{"compound": "Sc3Si2Se", "space_group": "Pmmn, orthorhombic", "method": "r2SCAN", "heat of formation [eV per atom]": -1.20}